Simulation summary

According to DD-PBE0 on HSE06 geometries, C on O's site next to Zr on Al's site in α-Al2O3 (R-3c) (charge 0, spin 1/2, about C1 symmetry, nucleus: Al with 5 O at 1.83 to 2.07 Å and 1 C at 1.94 Å, 1.94 Å from the atom with the most spin) has a ²⁷Al CQ of -12.0 MHz and a spin-up minus spin-down electron count in the atom's Voronoi cell of 0.008 electrons.
According to DD-PBE0 on HSE06 geometries, a Mo dopant on an Al site (MoAl) in wurtzite aluminium nitride (charge 0, spin 1/2, about Cs symmetry, nucleus: Al with 4 N at 1.86 to 1.90 Å, 3.23 Å from the atom with the most spin, mean of 2 alike) (remark: the ground state is unsure) has a ²⁷Al CQ of -1.76 MHz and a spin-up minus spin-down electron count in the atom's Voronoi cell of 0.001 electrons.